Simulation summary

Crystal & Space group & System & Theory & Electron affinity [eV] \\
\hline
SSeSn & F-43m, #216 & (001) surface, slab thickness = 10.6 Å & HISS & 5.0 \\